Formula	Space group	System	Functional	Remark	Result	experiment
trigonal K26Si6O25	P3, #143	-	r2SCAN	-	computed E_gap 1.95 eV	-
monoclinic Cs2ZnI4	P21/m, #11	-	r2SCAN+rVV10	-	computed E_gap 3.61 eV	-
tetragonal RbTe2O4Cl	P4/mmm, #123	-	r2SCAN+rVV10	-	calculated density 5.41 g/cc; E_compound − E_competing phases 191 meV atom⁻¹; cohesive energy 3.54 eV atom⁻¹	-
I-Cu2WS4	I-42m	(001) surface	r2SCAN+rVV10	-	semilocal IP 5.84 eV; E_vac − E_CBM (semilocal DFT) 4.23 eV	-
orthorhombic CuMgF4	Cmmm, #65	-	r2SCAN	-	heat of formation -2.79 eV atom⁻¹	-
SiO2: α-quartz with 1 C and 2 H added, in charge state +2, structure 45d7b2	-	-	PBEsol	-	E − E_initial -4.75 eV	-
hexagonal BaMgCu4	P6/mmm, #191	-	PBE	-	calculated density 5.75 g/cc; E_compound − E_competing phases 50 meV atom⁻¹; cohesive energy 2.97 eV atom⁻¹; N(EF) 0.46 per eV per atom	-
Cs6LaSc(AsO4)4	P2/m	-	r2SCAN	-	magnetic moment 0.00 μB/atom	-
rhombohedral RaSrO2	R-3m, #166	-	r2SCAN	-	cell volume per atom 20.2 Å³ per atom	-
orthorhombic TlNO2	Amm2, #38	(100) surface plane	r2SCAN+rVV10	may be polar	surface energy per unit area 0.61 J/m2	-
orthorhombic NaGaBr4	P212121, #19	-	r2SCAN+rVV10	-	computed direct gap Eg^dir 3.90 eV	-
tetragonal Hf2Ir5Au	P4/mmm, #123	-	r2SCAN	-	magnetic moment 0.00 μB/atom	-
RaTe	Pm-3m	-	r2SCAN+rVV10	-	calculated density 7.33 g/cc; cohesive energy 3.98 eV atom⁻¹	-
orthorhombic V2Si2O9	Pmn21, #31	-	r2SCAN	-	cell volume per atom 18.8 Å³ per atom	-
cubic OsZn2H6	Fm-3m, #225	-	r2SCAN	-	magnetic moment 0.00 μB/atom	-
cubic ScNi3	Pm-3m, #221	-	r2SCAN	-	cell volume per atom 12.4 Å³ per atom	-
ZrPSe	P4/nmm	-	r2SCAN	-	heat of formation -1.31 eV atom⁻¹	-
orthorhombic LaNi2Th2N5	Immm, #71	-	r2SCAN	-	magnetic moment 0.00 μB/atom	-
Li2PtH6	Fm-3m	-	r2SCAN	-	ionisation energy of a hydrogen-like donor 51.69 meV; hydrogenic donor radius 11.4 angstrom; static permittivity εs in the screened Coulomb potential of a point charge 12.3	-
TiN (2 nm) with Zr + S at the Σ5(210) GBs	-	-	PBE with saddles	-	base-10 logarithm of the lifetime in hours 3.83; dissolution energy of Cu 1.37 eV; migration barrier of copper 0.444 eV; grain boundary energy per unit area 0.252 J/m2	-
tetragonal La3Co4Ge2Si2	I4/mmm, #139	(001) surface plane	learned potential, on a structure that it relaxed and DFT didn't	-	N adsorption energy from a machine-learned potential (geometry optimized with that potential, not DFT) -1.29 eV	-
hexahydroborite (Ca[B(OH)4]2·2H2O)	-	-	r2SCAN+rVV10	-	calculated density 2.00 g/cc; E_compound − E_competing phases 3 meV atom⁻¹; cohesive energy 4.47 eV atom⁻¹	density 1.88 g/cm³ (hexahydroborite)
ThRu	Pm-3m	-	r2SCAN+rVV10	-	heat of formation -0.32 eV atom⁻¹	ThRu (orthorhombic, Cmcm): formation enthalpy -121.8 kJ/mol (298 K)
tetragonal Mg2Pt2BiSb	I-42d, #122	-	r2SCAN	-	heat of formation -0.69 eV atom⁻¹	-